First-principles data

double perovskite tricalcium tungstate, C substitutional on O (C_{O}), Wyckoff position 4e (0.26, 0.73, 0.43), at the chemical potential limit most favorable to the defect by r²SCAN with HSE06 band edges => E_form at the VBM (q = +4) -7.45 eV, E_form at the VBM (q = +3) -4.24 eV, E_form at the VBM (q = +1) 1.44 eV, E_form at the VBM (q = 0) 4.63 eV, E_form at the VBM (q = -1) 7.86 eV, E_form at the VBM (q = -2) 10.85 eV
In5Ag2Mg4 in P2/m, (001) slab, top layer half a layer of In, then MgIn by r²SCAN => direction-averaged surface stress (tensile positive) 1.7 N/m
Cu2O in Pn-3m, Cl on O's site next to Na on Cu's site by HSE (remark: Cl_O–Na_Cu(-1) has rearranged away from the named sites) => trap level Et − Ev (1+/1−) 1.26 eV, trap depth Ec − Et (1+/1−) 0.77 eV
BeZn3Te4 in I-42m, Te on the Zn site (Te_{Zn}), site 2a: 0 0 0 by HSE => trap level Et − Ev (2+/1+) 0.07 eV, trap depth Ec − Et (2+/1+) 2.71 eV, trap level Et − Ev (1+/0) 0.47 eV, trap depth Ec − Et (1+/0) 2.32 eV, trap level Et − Ev (0/1−) 1.53 eV, trap depth Ec − Et (0/1−) 1.26 eV
Ti6C2O in P42/mnm, dilute Si solute by r²SCAN (remark: it replaces C; with a chemical potential of -2.22 eV for the replaced atom) => solution energy referenced to the solute's elemental chemical potential 0.89 eV
hexagonal niobium disilicide, (10-10) slab, top layer 2 Si, then Si by r²SCAN => E_vac − EF 4.4 eV [observed: NbSi2 (P6222): work function 4.34 eV]
Ti2Ge3Si in Pmma, dilute Nb solute by r²SCAN (remark: it replaces Ti; with a chemical potential of -1.33 eV for the replaced atom) => solution energy referenced to the solute's elemental chemical potential -0.76 eV
tetragonal tantalum in P-42_1m, (001) slab, top layer half a layer of Ta, then 11 Ta by r²SCAN => surface energy σ 2.8 J/m^2 [observed: Ta (Im-3m): mean surface energy 2.5 J/m² (solid-vapor, at the melting point)]
BaGa4O7 in Pmn21, O vacancy, site 4b at 0.13 0.72 0.86, in the growth that favours it most by r²SCAN with HSE06 band edges (remark: further charges may be stable) => formation energy ΔEf with the Fermi level at the center of the bandgap -0.40 eV
cubic Y2O3 in Ia-3, F on O's site next to a vacancy of O by r²SCAN (remark: F_O–v_O(-1) has rearranged away from the named sites) => trap level Et − Ev (0/1−) 4.46 eV, trap level Et − Ev (1−/2−) 4.66 eV
NiF3 in R-3, (01-12) surface, ending in F over 2 F by r²SCAN+U => surface energy σ 0.5 J/m^2
SrSi7P10 in P1, La on Sr's site, in the growth that favours it most by r²SCAN with HSE06 band edges => formation energy ΔEf with the Fermi level at the center of the bandgap 0.23 eV